substrate-free HfO2 film 5 cation layers thick, cut parallel to the (111) plane of the non-polar Pbcn crystal, indexed on a 4.9 × 5.7 × 5.2 Å cell, with 2 × (O replaced by 2 F) on each face per 48 Å² cell; r2SCAN on r2SCAN+rVV10 geometries (remark: not checked against measurements; the bare film is only metastable); energy of the exchange reaction between the bare film and HF, evolving H2O, per O replaced by 2 F (negative if exothermic) -2.587 eV